First-principles data

| crystal | system | theory | remark | result |
|---|---|---|---|---|
| α-cristobalite SiO2(101) with 4.9 single silanols per nm² | etch step (*O)SiF2(CH3) + HCl(g) → *OH + SiClF2(CH3)(g) (HCl breaking the last Si-O back bond), 1.63 nm² cell | HSE06-D3(BJ)//r²SCAN+rVV10 with a ωB97M-V cluster correction | not checked against measurements | E_ads of the reactant (negative if bound) -0.35 eV; relative energy of the separated products (separated reactants = 0) 0.56 eV; energy of the adsorbed products relative to the separated reactants 0.18 eV; desorption energy E_des of the volatile product 0.39 eV |
| hydroxylated α-Al2O3(0001), with 15.3 bridging OH per nm² | reaction O-H* + SiH2(NMe2)2 → O-SiH2(NMe2)* + HNMe2 (first ligand exchange), 1.37 nm² cell | r²SCAN+rVV10 | not checked against measurements | E_ads before reaction (negative = bound) -0.68 eV; ΔE from infinitely separated reactants to infinitely separated products -0.62 eV; overall reaction energy at the most favourable site found (isolated reactants → isolated products) -0.97 eV; ΔE (separated reactants → adsorbed products, before desorption) -1.30 eV; E_des of the gas-phase product 0.67 eV |
| Ge(100)-(2×1) with 0.5 ML SH and 0.5 ML H, one of each per dimer, every SH on the same side of the dimer row | reaction S-H* + SiH3(NiPr2) → S-SiH3* + HNiPr2 (first ligand exchange), 1.28 nm² slab cell | r²SCAN+rVV10 | not checked against measurements | reactant adsorption energy (negative if bound) -0.53 eV; reaction energy after desorption of the gaseous product, relative to the separated reactants -0.51 eV; reaction energy ΔE, separated reactants → adsorbed products (before desorption) -0.95 eV; desorption energy of the gas-phase product 0.44 eV |
| bare (001) surface of monoclinic WO3 | etch step Cl2(g) → Cl (on 1 O) + Cl (on 1 W) (Cl2 breaking its Cl-Cl bond), lateral cell area of 1.08 nm² | rev-vdW-DF2//r²SCAN+rVV10 | not checked against measurements | reactant adsorption energy before reaction (negative means binding) -0.40 eV; reaction energy from the separated reactants to the product 0.53 eV |
| clean (110) surface of GaSb | reaction Ga(C2H5)3(g) → Ga(C2H5)2* + C2H5* (dissociative adsorption; Ga(C2H5)2 goes to the Sb atom and C2H5 to the Ga atom) at two bonded surface atoms (bare Ga and bare Sb), 1.58 nm² slab cell | r²SCAN+rVV10 | not checked against measurements | reactant adsorption energy (negative if bound) -1.17 eV; reaction energy relative to the separated reactants -1.44 eV |
| bare TiN(100) surface | reaction B2H6 → H* + B2H5* (dissociative adsorption), 1.16 nm² slab cell | RPBE//r²SCAN+rVV10 | not checked against measurements | reactant adsorption energy (negative if bound) 0.21 eV; reaction energy relative to the separated reactants 1.38 eV |
| otherwise clean GaAs(111)A with the 2×2 reconstruction | reaction AsH3(g) + Cl* → AsH2* + HCl(g) (exchange with a surface group; the molecule's H atom bonds to the surface group's Cl atom, and the rest of the molecule stays on the surface) at a surface Ga atom, H adsorbed on a neighbouring As atom, 1.66 nm² slab cell | ωB97M-V//r²SCAN+rVV10 | not checked against measurements | reactant adsorption energy (negative if bound) -0.55 eV; reaction energy after desorption of the gaseous product, relative to the separated reactants 1.03 eV; reaction energy ΔE, separated reactants → adsorbed products (before desorption) 0.58 eV; desorption energy of the gas-phase product 0.45 eV |
| fluorinated m-HfO2(-111) with 18.3 F/nm² | ligand transfer F* + CCl4 → Cl* + CFCl3, which hands Cl to a top Hf atom (originally bonded to 5 F and 3 O), lateral cell area of 1.31 nm² | r²SCAN+rVV10 | not checked against measurements; the starting site has a lower form; the surface is metastable, as it has a lower form | reactant adsorption energy before reaction (negative means binding) -0.47 eV; reaction energy before product desorption, relative to the separated reactants 0.41 eV; reaction energy ΔE = E(separated products) − E(separated reactants), lowest-energy surface structure found 0.16 eV |